Calculated properties

evGW0@PBEsol predicts that C9H7N5 (space group P-1, No. 2) has a calculated electronic band gap of 6.49 eV.

rev-vdW-DF2 gives Pt3S2Se2Te2 (space group P3m1, No. 156) (+3% axial strain along [11-20] at fixed cross-section) (remark: doubtful: the k-mesh, or the interpolation on it, may be too coarse) a density of electronic states g(E) within roughly 0.2 eV on either side of the Fermi level of 0.341 states/eV per atom.

r2SCAN meta-GGA gives Al3PBi2 (space group P4/mmm) a formation energy from the elements of 0.29 eV atom⁻¹.

rev-vdW-DF2 gives TaNb2MoS8 (space group P-6m2) an average volume per atom of 19.0 Å³/atom.